DFT results

Compound & Space group & System & Method & Result \\
\hline
kesterite Cu2ZnGeS4 & I-4 & Si substituting for Zn, 1 in 5 & r2SCAN & lattice constant a 5.321 Å; lattice constant c 10.62 Å; mean distance from the doped site to its 4 nearest neighbours 2.159 Å; change in volume per atom 1.472 % \\
barium copper tin selenide (BaCu2SnSe4) & Ama2, No. 40 & Pb_Sn, 1 in every 4 substituted & r2SCAN & lattice constant a 11.13 Å; lattice constant b 11.36 Å; lattice constant c 6.809 Å; mean distance from the doped site to its 4 nearest neighbours 2.692 Å; change in volume per atom 0.711 % \\
In2NP & P3m1 & As substituting for N (site 1 of 3), 1 in 9 & r2SCAN & lattice constant a 3.893 Å; lattice constant c 19.18 Å; mean distance from the doped site to its 4 nearest neighbours 2.628 Å; change in volume per atom 3.116 % \\
gadolinium nickelate (GdNiO3) & R-3c, No. 167 & - & PBEsol & lattice constant a 5.376 Å; lattice constant c 12.41 Å \\
Ag-Cu compound Ag3Cu5 & Cmmm, No. 65 & - & r2SCAN & lattice constant a 7.513 Å; lattice constant b 7.687 Å; lattice constant c 3.800 Å; density 9.706 g/cm³; mean distance to the nearest neighbour 2.642 Å; mean distance from Ag to its 12 nearest neighbours 2.696 Å \\
ScCrAs2 (scandium chromium arsenide) & R-3m, No. 166 & - & PBEsol & lattice constant a 3.757 Å; lattice constant c 17.23 Å; density 5.836 g/cm³; mean distance to the nearest neighbour 2.562 Å; shortest distance between two atoms 2.518 Å \\
Fe-Ni-Ga compound Fe2NiGa & P4/mmm, No. 123 & Pt_Ni, 12.5% Pt-doped & PBEsol & lattice constant a 3.505 Å; lattice constant c 3.796 Å; mean distance from the doped site to its 12 nearest neighbours 2.602 Å; change in volume per atom 1.827 % \\
Li7TaO6 (lithium tantalum oxide) & R3, No. 146 & As_Li (site 1 of 3), 1 in every 14 substituted & r2SCAN & lattice constant a 5.815 Å; lattice constant c 14.47 Å; mean distance from the doped site to its 3 nearest neighbours 2.051 Å; change in volume per atom 10.59 % \\
CuZnAs (copper zinc arsenide) & P63mc, No. 186 & - & r2SCAN & lattice constant a 4.145 Å; lattice constant c 7.151 Å; density 6.364 g/cm³; mean distance to the nearest neighbour 2.417 Å; shortest distance between two atoms 2.411 Å \\
LiIn5S4Se4 & P-42m, No. 111 & - & HSE06 & lattice constant a 5.701 Å; lattice constant c 11.69 Å; density 4.480 g/cm³; mean distance to the nearest neighbour 2.497 Å; mean distance from In to its 4 nearest neighbours 2.553 Å \\
zinc fluorotitanate (ZnTiF6) & P-31c, No. 163 & - & r2SCAN & lattice constant a 4.964 Å; lattice constant c 9.212 Å \\
In7P2Sb5 & Cm, No. 8 & - & r2SCAN & lattice constant a 7.807 Å; lattice constant b 4.508 Å; lattice constant c 25.91 Å \\